First-principles data

Na6PbO5 (I4mm) by r2SCAN -> maximum thickness-shear-mode (TSM) coupling coefficient k² 1.1 %, thin-film piezo coefficient e31f (max.) 0.15 C/m2, highest piezoelectric harvester figure of merit 0.3 GPa